r2SCAN+D3(BJ) predicts that monoclinic AsSi [No. 12] has a shortest As–neighbor distance in the first coordination shell of 2.369 Å and a longest As–X distance (X = first-shell neighbor) of 2.402 Å.

PBEsol gives BIr4Mg2Sc2 [No. 139] a bulk elastic modulus of 164 GPa.

GFN1-xTB (tight binding) predicts that NbSe2 [No. 194] has a lowest q = 0 optical phonon frequency ν_opt (minus sign if imaginary) of 26.01 cm⁻¹.

MACE-MPA-0 (machine-learned potential) gives AsCaMgPSr [No. 36] (remark: without LO-TO splitting) a highest-frequency Γ mode without LO–TO splitting of 296 cm⁻¹.

PBEsol gives BeP2Sn [No. 122] a calculated electronic band gap of 0.79 eV.

HSE06 gives Nb8AsP7 [Cmm2] (+1.6% biaxial strain in the (010) plane, other dimensions held) a calculated electronic band gap of 0.00 eV.

r2SCAN gives Ba3OSi [No. 74] (4.5 GPa) (remark: doubtful: the gap is so narrow that the bands may be crossed or inverted) a calculated lowest direct band-gap energy E_dir of 0.116 eV.

HISS+SOC predicts that AsGa3InSb3 [No. 8] (6 GPa) has a mean atomic volume of 21.2 A^3/atom.

LDA gives MgZn5O6 [P-3m1] (at 3 GPa) a calculated lowest direct band-gap energy E_dir of 1.407 eV.

PBEsol gives Cd2HgSe3 [P-4m2] (remark: doubtful: differences from other cells or methods may come from unequal k-meshes, smearings or other settings) an orientation-averaged phonon thermal conductivity at room temperature of 1.557 W m⁻¹ K⁻¹, a phonon thermal conductivity κ_ph in the plane normal to c at room temperature of 1.792 W m⁻¹ K⁻¹, a c-axis lattice thermal conductivity at room temperature of 1.086 W m⁻¹ K⁻¹ and a directionally averaged lattice thermal conductivity at room temperature without isotope scattering of 1.567 W m⁻¹ K⁻¹.

B3LYP predicts that BaN8OSi6 [No. 44] (3 GPa) has a calculated electronic band gap of 6.10 eV.

PBEsol gives cubic antiperovskite Ca3GeO [No. 221] (uniaxial ε_[001] = +1.5%, ε_⊥ = 0) an energy relative to the unstrained structure of 1.662 meV atom⁻¹ and a longitudinal stress in uniaxial tension (+) or compression (−) of 1.799 GPa.

r2SCAN+SOC gives LaPdInGa2 [I-4m2] a density of states within about 0.2 eV of the Fermi energy of 0.402 states/eV per atom.

MACE-MPA-0+D3(BJ) (machine-learned potential) predicts that Hf2PtS6 [P-3m1] has a mean atomic volume of 20.4 A^3/atom.

LDA gives Rh3Cu [P4/mmm] a calculated electronic band gap of 0.00 eV.

PBEsol gives CLiNS [No. 160] a mean atomic volume of 20.4 A^3/atom.